transition-state theory on RPBE//r2SCAN+rVV10 gives the etch step (*O)2Si(OH)2 + H2O(g) → (*O)Si(OH)3 + *OH (H2O breaking the Si-O back bond; once the site has reacted with 1 H2O) on α-quartz SiO2 (10-10) slab, vicinal silanol coverage 7.6 nm⁻² (1.31 nm² slab model) (remark: r2SCAN+rVV10 missed its lab check on barriers; a higher saddle may lie on the way) a log10 of the rate of crossing the barrier in s⁻¹ (from the gas at 1 Torr, per free site, 25 °C) of -25.8, a log10 of the rate of crossing the barrier in s⁻¹ (from the gas at 1 Torr, per free site, 250 °C) of -14.0, a log10 of the rate of crossing the barrier in s⁻¹ (from the gas at 1 Torr, per free site, 600 °C) of -7.7, a log10 of the rate constant of crossing the barrier in s⁻¹ (from the adsorbed state, 25 °C) of -19.2 and a log10 of the rate constant of crossing the barrier in s⁻¹ (from the adsorbed state, 250 °C) of -5.8.